First-principles data

tetragonal TiAl3 (I4/mmm), vacancy-assisted rhenium migration, from substitutional Re on the Al sublattice plus an Al vacancy, the most stable pair having Re on an Ti site | PBEsol on r2SCAN geometries (remark: the same calculation in r2SCAN missed its lab check) | Q at fixed vacancy concentration: 0.74 eV
InGaZnO4 (P2/m), vacancy of O, Ga and Zn ordered in rows, charge +1, spin 1/2, on the O site with 3 In and 1 Zn at a mean 2.12 Å, about Cs symmetry, nucleus: In with 5 O at 2.12 to 2.22 Å, 3.42 Å from the atom with the most spin, mean of 2 alike | DD-PBE0 on HSE06 geometries (remark: this charge is never the stable one; the isotropic part lacks core polarization) | isotropic part of the ¹¹⁵In hyperfine interaction: 798 MHz | axial component of the ¹¹⁵In hyperfine tensor, (A∥ − a_iso)/2: 25.4 MHz
shorted metal-ferroelectric-metal structure of Pca2_1 ZrO2(001) with W(110) as top and bottom electrodes, 8 cation planes thick, bcc W strained to fit the film, abrupt single-domain model, polarization counted from cubic fluorite, polarized from bottom to top, with one O moved from the film's outermost layer into the electrode at the bottom interface, one per 80 Å², neutral cell, planes counted from the interface that the polarization points away from | r2SCAN+rVV10 (remark: not checked against measurements) | layer-projected DOS at the Fermi energy, cation layer 1: 0.099 per eV per cation | layer-projected DOS at the Fermi energy, cation layer 2: 0.0061 per eV per cation | layer-projected DOS at the Fermi energy, cation layer 3: 0.00027 per eV per cation | layer-projected DOS at the Fermi energy, cation layer 4: 2.2e-05 per eV per cation | layer-projected DOS at the Fermi energy, cation layer 5: 4.2e-05 per eV per cation | layer-projected DOS at the Fermi energy, cation layer 6: 0.00053 per eV per cation
Al(acac)(CH3)2 on the Mo(111) surface, acac: acetylacetonate | rev-vdW-DF2 | r_max(Al–C), adsorbate-internal bonds: 2.17 Å